DFT results

BiCs2F6Rb [#225] / r2SCAN meta-GGA / nearest-neighbour bond length d(Bi–F): 2.25 Å / nearest-neighbour bond length d(Rb–F): 2.65 Å / nearest-neighbour bond length d(Cs–F): 3.47 Å
La4Cu3Ag [Pmm2] / r2SCAN meta-GGA / La 5d projected DOS at the Fermi level (states/eV per La atom): 1.07 / La 4f projected DOS at the Fermi level (states/eV per La atom): 0.11 / Cu 3d projected DOS at the Fermi level (states/eV per Cu atom): 0.066 / Ag 4d projected DOS at the Fermi level (states/eV per Ag atom): 0.041
BiMg3Sb [#11] / HSE06 hybrid DFT / calculated lowest direct bandgap: 0.83 eV / calculated band gap in the presence of spin-orbit coupling: 0.49 eV / calculated minimum direct band gap with spin-orbit coupling: 0.49 eV
AgAu3La2 [#44] / r2SCAN meta-GGA / number of electrons in occupied 5d states per La atom: 2.2 / barycentre of the filled part of the La 5d band referenced to the Fermi energy: -2.62 eV / number of electrons in occupied 4f states per La atom: 0.2 / barycentre of the filled part of the La 4f band referenced to the Fermi energy: -2.52 eV / number of electrons in occupied 4d states per Ag atom: 9.8 / barycentre of the filled part of the Ag 4d band referenced to the Fermi energy: -5.12 eV
Cs2Pd(N3)4 [P21/c] / r2SCAN shifted to the HSE06 gap / n(589 nm, E ⊥ ab): 1.61 / refractive index along the a axis at 589 nm: 2.15 / real part of the refractive index for E ∥ b at 589 nm: 2.18
C20H6F10N2 [#2] / r2SCAN+rVV10 / bulk modulus B: 16 GPa
As3Ni3Zr2 [#62] / r2SCAN meta-GGA / intraband plasma frequency: 2.25 eV / square root of the mean-square Fermi velocity: 2.43 ×10⁵ m/s / ρλ: 25.5 ×10⁻¹⁶ Ω m² / minimum plasma frequency: 2.10 eV / Drude plasma energy (maximum over directions): 2.49 eV / ρ × λ (best axis): 21.1 ×10⁻¹⁶ Ω m²
HfMgZn11 [#12] / r2SCAN meta-GGA / small-sphere absorption in water over the 400–700 nm range: 7.9 μm²/μm³ / small-sphere absorption in water over the 700–1350 nm range: 3.8 μm²/μm³
Mn2NbTi6 [#12] / r2SCAN meta-GGA / number of electrons in occupied 3d states per Ti atom: 2.9 / barycentre of the filled part of the Ti 3d band referenced to the Fermi energy: -1.47 eV / number of electrons in occupied 4d states per Nb atom: 4.4 / barycentre of the filled part of the Nb 4d band referenced to the Fermi energy: -2.11 eV / number of electrons in occupied 3d states per Mn atom: 6.0 / barycentre of the filled part of the Mn 3d band referenced to the Fermi energy: -1.57 eV
AlSnY [#63] / r2SCAN meta-GGA / calculated band gap in the presence of spin-orbit coupling: 0.00 eV
FrCaAlF6 [Imma] / HSE06 hybrid DFT / calculated lowest direct bandgap: 8.82 eV / calculated band gap in the presence of spin-orbit coupling: 8.58 eV / calculated minimum direct band gap with spin-orbit coupling: 8.60 eV
InIr2SiSr2 [#99] / r2SCAN meta-GGA / number of electrons in occupied 3p states per Si atom: 3.1 / barycentre of the filled part of the Si 3p band referenced to the Fermi energy: -3.60 eV